DFT results

Compound & Case & Functional & d_min(O-W) [angstrom] & Bader charge of the O solute [e] & Δδn (normal expansion, relative to clean GB) [angstrom] \\
\hline
O at the Σ7 (321)[-111] symmetric tilt grain boundary in bcc W & interstitial, 2.66 solute atoms per nm² & r²SCAN & 2.03 & -1.26 & 0.19 \\